Calculated properties

Crystal & Symmetry & System & Method & ⟨me*⟩ (G₀W₀) [m_0] \\
\hline
KNa3Ga4Se6 & C2/m & start: r²SCAN, carriers: electrons & G₀W₀@r²SCAN, with spin-orbit coupling where it matters, averaged at 300 K, over all directions & 0.25 \\
tetragonal indium sulfide & - & start: r²SCAN, carriers: electrons & G₀W₀@r²SCAN, with spin-orbit coupling where it matters, averaged at 300 K, over all directions & 0.19 \\
SrAgP & P63/mmc & start: r²SCAN, carriers: electrons & G₀W₀@r²SCAN, with spin-orbit coupling where it matters, averaged at 300 K, over all directions & 0.11 \\
BaZnS2 & Pnma & start: r²SCAN, carriers: electrons & G₀W₀@r²SCAN, with spin-orbit coupling where it matters, averaged at 300 K & 0.50 \\
MgSiAsP & I212121 & start: r²SCAN, carriers: electrons & G₀W₀@r²SCAN, with spin-orbit coupling where it matters, averaged at 300 K, over all directions & 0.37 \\